Simulation summary

With r2SCAN molecular dynamics, we obtain for the recoil ejection of F from the surface of initially bare MgO(100), then modified (O replaced by 2 F: 0.7 per nm²) (kick along the outward normal to the F atom, which has 5 F-Mg bonds to the surface and lies 1.86 Å below the highest atom, 1.41 nm² cell at 0 K, one trajectory after a recoil of 15.3 eV) a force pulling the F back (at 40.03 fs) of 1.44 eV/Å, a force pulling the F back (at 48.05 fs) of 1.01 eV/Å and a force pulling the F back (at 57.7 fs) of 0.56 eV/Å.